DFT results

- MgAg3Ga3 (space group R-3, no. 148), neutral carbon interstitial defect (C_i), 28 atoms/cell: BEEF-vdW DOS near EF (about ±0.4 eV) 0.307 states/eV per atom
- NbMoCo4 (space group P-6m2), neutral Mo vacancy, 36-atom cell, from the pure elements: PET-OMat-S (machine-learned potential) formation energy E_f 2.08 eV
- BaTi4S8 (space group R-3m, no. 166), selenium substituting for sulfur (SeS) (site 1 of 2), 12.5% Se-doped: DFT-r2SCAN unit cell dimension a 6.920 Å, c lattice constant 22.76 Å, average of the 3 shortest interatomic distances from the doping site 2.574 Å, relative change in volume per atom 0.597 %
- Tl6SI4 (space group P4/mnc, no. 128), neutral thallium vacancy defect (VTl) (site 1 of 2), 44 atoms/cell: DFT-r2SCAN average outward displacement of the defect's nearest neighbors 0.003 Å, displacement d_max of the most displaced host atom 0.269 Å
- Mn3GaVSe8 (space group R3m, no. 160): DFT-PBEsol (remark: doubtful) DOS near EF (about ±0.4 eV) 0.481 states/eV per atom, spin polarization around the Fermi energy -23.49 %, maximum local spin moment 2.271 Bohr magnetons
- Ga4VO8 (space group C2/m, no. 12): DFT-HSE06 theoretical ε(lowest unoccupied) − ε(highest occupied) 3.203 eV, maximum local spin moment 0.868 Bohr magnetons
- D019 MoCo3, copper substituting for molybdenum (CuMo), 16.7% Cu-doped: DFT-PBEsol DOS near EF (about ±0.4 eV) 1.097 states/eV per atom, spin polarization around the Fermi energy -17.40 %, net spin magnetisation per cell 9.706 Bohr magnetons, maximum local spin moment 0.825 Bohr magnetons
- Zr3TiN4 (space group I4/mmm), O substituting for N (next to 1 Ti and 5 Zr), 1 in 16: DFT (LDA) (remark: doubtful: it includes the strain energy of another functional's geometry) substitutional energy -1.37 eV
- WSTe, neutral tungsten vacancy defect (VW) (12-fold site) in a sheet, 36 atoms/cell: DFT (LDA) IP 5.05 eV
- Sc4Sn3 (space group I-43d, no. 220), neutral scandium vacancy defect (VSc), 28 atoms/cell: TM (remark: doubtful: the average over energy may be far from the value at the Fermi level itself, and can even change the other way) DOS near EF (about ±0.4 eV) 0.633 states/eV per atom
- Ti2ZnO (space group Cmcm, no. 63), (001) facet, thickness t = 4.1 Å: DFT-r2SCAN DOS near EF (about ±0.2 eV) 0.918 states/eV per atom
- Hf2TiN (space group Immm, no. 71), (100) facet, thickness t = 11.3 Å: HSE12s DOS near EF (about ±0.2 eV) 0.682 states/eV per atom
- ordered RhAs0.5Sb0.5 (space group P2_1/c, no. 14): DFT-r2SCAN unit cell dimension a 7.487 Å, cell parameter along the b axis 6.310 Å, c lattice constant 5.807 Å, cell angle beta (conventional cell) 90.19 degrees
- La2NiPtO6 (space group C2/m, no. 12), iron substituting for nickel (FeNi), substitution level 1/4: DFT-HSE06 (remark: not the ground state) theoretical ε(lowest unoccupied) − ε(highest occupied) 1.897 eV, net spin magnetisation per cell 10 Bohr magnetons, maximum local spin moment 3.538 Bohr magnetons
- L12 PdCu3: DFT-PBEsol DOS near EF (about ±0.4 eV) 0.398 states/eV per atom
- Cd2Zn4SeTe5 (space group P1), B substituting for Zn (site 1 of 4), 1 in 8: DFT-HSE06 theoretical widest band gap in the vicinity of the Fermi level 1.119 eV, theoretical ε(lowest unoccupied) − ε(highest occupied) 0.000 eV
- ordered Cd0.6Zn0.4S0.6Te0.4 (space group Cm, no. 8), (010) facet, thickness t = 6.3 Å: vdW-DF2 (remark: doubtful: it includes the strain energy of another functional's geometry) specific surface energy 0.34 J/m2
- Ti2RuRh (space group Fm-3m, no. 225), (110) facet, thickness t = 8.6 Å: DFT-HSE06 vacuum work function 4.56 eV
- IrCuAl2 (space group Cmme, no. 67): DFT-r2SCAN DOS near EF (about ±0.4 eV) 0.082 states/eV per atom
- Ta2Mo5 (space group R-3m, no. 166), (10-11) facet, thickness t = 11.4 Å: optB86b-vdW DOS near EF (about ±0.2 eV) 0.781 states/eV per atom
- RbLi2F3 (space group Immm, no. 71), (100) facet, thickness t = 9.6 Å: DFT-PBEsol specific surface energy 0.42 J/m2
- Ti12HfIn3 (space group Imm2, no. 44): DFT-PBEsol DOS near EF (about ±0.4 eV) 1.221 states/eV per atom, ΔH_mix relative to Ti3In (P63/mmc) and Ti3Hf (P63/mmc) 16.52 meV/atom
- Bi4Ta2O11 (space group P-1), P substituting for O (site 4 of 11), 1 in 22: r2SCAN+D3(BJ) substitutional energy 5.64 eV
- AgBC4P4 (space group P-43m, no. 215): DFT-PBEsol elastic constant C11 33.14 GPa, elastic constant C12 33.71 GPa, elastic constant C44 0.75 GPa, largest normal-mode wavenumber at the simulation cell's Brillouin-zone center 1479 cm-1
- CaMg2Cu4 (space group I4/mmm, no. 139), neutral calcium antisite on the magnesium site (CaMg), 28 atoms/cell: DFT-r2SCAN average outward displacement of the defect's nearest neighbors 0.144 Å, displacement d_max of the most displaced host atom 0.257 Å
- CaInO2Cl (space group C2/m), (100) surface, 21.6 Å film: DFT-PBEsol specific surface energy 0.77 J/m2
- CsRhSe2 (space group R3m, no. 160), neutral copper interstitial defect (Cu_i), vs. pure elements, 28 atoms/cell: DFT (LDA) (remark: doubtful: it includes the strain energy of another functional's geometry) formation energy E_f 1.50 eV
- MgZr3 (space group R-3m): EAM (force field) elastic constant C44 24.35 GPa, Poisson's ratio νH in the Hill approximation 0.350, longitudinal wave speed cL in a polycrystal 4.780 km/s, polycrystalline shear wave velocity 2.296 km/s, ΘD (elastic) 271.4 K
- Pb2CdI6 (space group P-31m), sheet, 1 layer: PBEsol+D3(BJ) E_vac − E_CBM 3.80 eV
- CuAlTe2 (copper aluminum telluride), neutral copper vacancy defect (VCu) in a sheet, vs. pure elements, 36 atoms/cell: DFT (LDA) (remark: doubtful: it includes the strain energy of another functional's geometry) formation energy E_f 0.24 eV
- Cs2Cd2SPo2 (space group C2/m, no. 12), (010) facet, thickness t = 11.8 Å: HISS (remark: doubtful: it includes the strain energy of another functional's geometry) specific surface energy 0.28 J/m2
- orthorhombic SrCuO2, zirconium substituting for copper (ZrCu), substitution level 1/8: DFT-PBEsol DOS near EF (about ±0.4 eV) 0.287 states/eV per atom